Calculated properties

## B2 BaO
r²SCAN results
formation energy: -2.48 eV per atom
observed: BaO (Fm-3m): formation enthalpy -548 kJ/mol (298.15 K)

## Pt4NiAl2Si3 (space group Amm2)
GGA-PBEsol results
formation energy: -0.54 eV per atom

## Al$_{3}$BP$_{4}$ (space group R3m, no. 160)
LDA results
remark: doubtful: it includes the strain energy of another functional's geometry
formation energy: -0.36 eV per atom

## IrMo$_{4}$Al$_{5}$ (space group P4/mmm, no. 123)
r²SCAN results
formation energy: -0.24 eV per atom

## Li$_{2}$CdGeS$_{3}$Se (space group Cm, no. 8)
GGA-PBEsol results
formation energy: -0.83 eV per atom

## Cs$_{2}$Hg$_{2}$S$_{3}$ (space group C2/m, no. 12)
HSE06 results
formation energy: -0.68 eV per atom

## Li$_{2}$MgSnTe$_{4}$ (space group I$\bar{4}$, no. 82)
rSCAN results
remark: doubtful: it includes the strain energy of another functional's geometry
formation energy: -0.79 eV per atom

## CrPt$_{5}$ (space group P4/mmm, no. 123)
optB88-vdW results
formation energy: -0.11 eV per atom

## In$_{2}$AgSb (space group P4/mmm, no. 123)
r²SCAN results
formation energy: 0.13 eV per atom

## BaSrLaFeO$_{6}$ (space group F$\bar{4}$3m, no. 216)
r²SCAN results
remark: not the ground state
formation energy: -2.65 eV per atom

## Ni4PtAl3 (space group P4/mmm)
PET-OMat-S (machine-learned potential) results
formation energy: -0.61 eV per atom

## Fe$_{2}$GaC (space group P6$_{3}$/mmc, no. 194)
optB88-vdW results
remark: not the ground state; doubtful: it includes the strain energy of another functional's geometry
formation energy: -0.02 eV per atom

## ZrPdSi (space group Pnma, no. 62)
MS0 results
formation energy: -1.02 eV per atom

## C34H54Te2 (space group P-1)
vdW-DF3-opt1 results
remark: doubtful: it includes the strain energy of another functional's geometry
formation energy: -0.11 eV per atom

## ZnIn$_{2}$Se$_{4}$ (space group P$\bar{4}$2m, no. 111)
PET-OMat-S (machine-learned potential) results
formation energy: -0.60 eV per atom

## triclinic C10H10AuN2Te8 (space group P-1)
HSE06+D3(BJ) results
remark: doubtful: it includes the strain energy of another functional's geometry
formation energy: 0.27 eV per atom

## CuPd4Se (space group C2/m)
r²SCAN results
formation energy: -0.09 eV per atom

## SrAg$_{2}$IrF$_{8}$ (space group P2/m, no. 10)
SevenNet-l3i5 (machine-learned potential) results
remark: doubtful: it relaxed to a cell whose proportions differ from the given one's by over 8%
formation energy: -1.96 eV per atom

## BaSrHgGe (space group F$\bar{4}$3m, no. 216)
BEEF-vdW results
formation energy: -0.54 eV per atom

## Pd$_{2}$AgAuZn (space group Cmcm, no. 63)
HSE06 results
formation energy: -0.42 eV per atom

## LaBi$_{2}$ (space group Cmce, no. 64)
r²SCAN results
remark: doubtful: it includes the strain energy of another functional's geometry
formation energy: -0.84 eV per atom

## Sr$_{2}$MgAsPO$_{8}$ (space group R3m, no. 160)
r²SCAN results
formation energy: -2.64 eV per atom

## HfZrTaTe$_{6}$ (space group Cm, no. 8)
r2SCAN+D3(BJ) results
formation energy: -0.79 eV per atom

## PdBiSn (space group R3m, no. 160)
revTPSS results
remark: doubtful: it includes the strain energy of another functional's geometry
formation energy: -0.20 eV per atom